- tetragonal MnPa4O10 (I4/m, tetragonal): HSE06 hybrid DFT calculated energy band gap 0.27 eV
- CeHBrCl (P63mc): r2SCAN+rVV10 DOS-weighted average of E − E_VBM over occupied Br 4p states -3.64 eV, number of electrons in occupied 3p states per Cl atom 5.3, DOS-weighted average of E − E_VBM over occupied Cl 3p states -4.41 eV
- rhombohedral CdAlSbSe (R3m, rhombohedral): r2SCAN+rVV10 1D u_rms(Cd) at 298 K 0.138 Å, 1D u_rms(Al) at 298 K 0.115 Å, 1D u_rms(Sb) at 298 K 0.111 Å, 1D u_rms(Se) at 298 K 0.118 Å
- RuRh2Pt9 (P4/mmm): r2SCAN + SOC orbital moment μL of Ru for spins parallel to the a axis 0.107 Bohr magnetons, orbital moment μL of Rh for spins parallel to the a axis 0.017 Bohr magnetons, Ru orbital magnetic moment (spin quantization axis along c) 0.113 Bohr magnetons, Rh orbital magnetic moment (spin quantization axis along c) 0.016 Bohr magnetons